We ran PET-MAD-S 1.6 (machine-learned potential) on CuAu-type In₀.₅Ga₀.₅P and found that its lowest optical-branch frequency at the BZ center (negative for an imaginary mode) is 85.23 cm⁻¹.
We ran MACE-MPA-0 (machine-learned potential) on MgAl₂PbO₆ [P4/mmm] and found that its lowest optical-branch frequency at the BZ center (negative for an imaginary mode) is -158.9 cm⁻¹.
When PtCu [P4/mmm] (under an applied pressure of 6 GPa) is calculated with PET-OMat-S (machine-learned potential), the lowest optical-branch frequency at the BZ center (negative for an imaginary mode) is 170.2 cm⁻¹.
We ran GGA-PBEsol on ordered Sn₀.₁₂₅Si₀.₈₇₅ [Amm2] (+2% biaxial strain in (001), no Poisson relaxation) (remark: doubtful: differences from other cells or methods may come from unequal k-meshes, smearings or other settings) and found that its lowest optical-branch frequency at the BZ center (negative for an imaginary mode) is 60.26 cm⁻¹.